## Fe1 La6 Ni2 in No. 14
DFT (r2SCAN) results
mean atomic volume: 29 Å^3/atom

## Sr4Ta3VO12 in Im-3m
r2SCAN+U results
unscreened Drude plasma energy: 2.27 eV
lowest bulk plasmon energy: 0.82 eV
photon-energy span of the clear window above the plasmon: 0.42 eV
quasi-static Q_LSPR (−ε1/ε2) at 633 nm: 0.62
opaque-surface solar absorptance α_sol: 69 %
luminous transmittance of a 10 nm thick film: 84 %

## Sc1 Zn1 Zr2 in No. 8
DFT (r2SCAN) results
spectral extent of optical hyperbolicity: 0.00 eV
mean imaginary dielectric constant ε₂ due to interband transitions at wavelengths of 800 to 2500 nm: 45

## C₂₂H₁₂N₆NiS₄ in No. 2
r2SCAN+rVV10 results
Ni 3d orbital occupancy per atom: 8.6
VBM-referenced center of mass of the occupied Ni 3d partial DOS: -2.19 eV
C 2p orbital occupancy per atom: 2.5
VBM-referenced center of mass of the occupied C 2p partial DOS: -5.94 eV
N 2p orbital occupancy per atom: 3.4
VBM-referenced center of mass of the occupied N 2p partial DOS: -5.15 eV